{"formula": "tetragonal SnWBa4O8", "sg": "No. 123", "xc": "WC", "remark": "doubtful: it includes the strain energy of another functional's geometry", "heat of formation [eV/atom]": -2.46}
{"formula": "rhombohedral YbRbSe2", "sg": "No. 166", "case": "-1% isotropic strain within the (0001) plane", "xc": "PBEsol", "remark": "doubtful: two programs disagree under PBEsol", "V/N [Å³/atom]": 29.3}
{"formula": "ThSi2-type YSi2", "sg": "No. 141", "xc": "rMS-RPBEl", "electronic DOS in a window of about ±0.4 eV centered on the Fermi energy [states/eV per atom]": 0.414}
{"formula": "monoclinic Ni4CuCo3", "sg": "No. 8", "case": "+1.5% isotropic strain within the (001) plane", "xc": "PBEsol", "electronic DOS in a window of about ±0.2 eV centered on the Fermi energy [states/eV per atom]": 1.164, "spin polarisation in the vicinity of the Fermi level [%]": -71.77, "largest single-site spin moment (m_max) [μB]": 1.740, "strain energy [meV atom⁻¹]": 6.480, "mean in-plane stress σ_∥ (positive = tensile) [GPa]": 6.332}
{"formula": "trigonal MoNb2S2Se4", "sg": "No. 156", "case": "under uniaxial strain of -1.2% in the [11-20] direction", "xc": "LDA", "electronic DOS in a window of about ±0.2 eV centered on the Fermi energy [states/eV per atom]": 0.613}
{"formula": "tetragonal MnBaAs", "sg": "No. 129", "xc": "SevenNet-0 (machine-learned potential)", "remark": "doubtful: it relaxed to a cell whose proportions differ from the given one's by over 8%", "V/N [Å³/atom]": 30.9}
{"formula": "CuC4N6", "sg": "P42/mnm", "xc": "PBEsol", "crystallographic density D_x [g/cc]": 1.835, "average distance from each atom to its closest neighbor [angstrom]": 1.264, "lattice parameter c [angstrom]": 7.261}
{"formula": "trigonal ZnCoCa2O2S2", "sg": "No. 156", "xc": "B3PW91", "largest single-site spin moment (m_max) [μB]": 2.539, "median energy of optical excitations [eV]": 9.619}